Within r²SCAN+rVV10, the ligand transfer O* + PCl3 → O-PCl2* + Cl*, which hands Cl to a top Si atom (originally bonded to 4 O) on amorphous SiO₂ at a free-OH density of 1.4 nm⁻² (1.45 nm² surface cell) (remark: one patch of a glass that a learned potential made; the site is in a strained three-membered ring; the surface is metastable, as it has a lower form) is found to have a zero-point correction to the activation barrier (from the adsorbed state) of 0.00 eV, a zero-point correction to the transition-state energy (relative to the separated reactants) of 0.02 eV, a zero-point correction to the adsorption energy before reaction of 0.02 eV and a zero-point correction to the reaction energy (from the separated reactants to the product) of 0.04 eV.
The reaction SiH2Cl* → SiHCl* + H* (decomposition of an adsorbed fragment; the group's H moves to a surface Si atom that is three or more bonds from its site, and its Si atom bonds to a surface Si atom that is two bonds from its site) at the two atoms of one dimer (Si-SiH2Cl and Si-Cl) on otherwise clean Si(001) surface in its 2×1 reconstruction under +3.0% in-plane strain (2.51 nm² surface cell) was studied in r²SCAN+rVV10 (remark: a bare dimer is flat rather than buckled in some state; on this stretched face a flat dimer may be lower), where its zero-point correction to the activation barrier equals -0.13 eV and its zero-point correction to the reaction energy equals 0.01 eV.